{"compound": "orthorhombic barium titanium nitride (Ba7TiN6)", "space_group": "Pbcn, no. 60", "method": "r2SCAN shifted to the HSE06 gap", "zero-frequency electronic refractive index": 2.62, "electronic contribution to the dielectric constant": 6.88, "RI at 589 nm": 2.99, "static electronic birefringence": 0.040, "double refraction for 589 nm light": 0.117, "direct absorption edge (α = 1 μm⁻¹) [eV]": 2.28}
{"compound": "KSi2O4(OH)", "space_group": "C2/m", "method": "r2SCAN shifted to the HSE06 gap", "zero-frequency electronic refractive index": 1.50, "electronic contribution to the dielectric constant": 2.25, "RI at 589 nm": 1.51, "static electronic birefringence": 0.035, "double refraction for 589 nm light": 0.036, "constringence": 82, "measured": "KSi2O4(OH) (orthorhombic): refractive index = 1.53 (anisotropic crystal)"}